Calculated properties

Within r2SCAN, Na3BN2 (space group P21/c) (+0.8% biaxial strain in the (100) plane) is found to have a hole mass (harmonic mean over directions) of 3.472 m_e.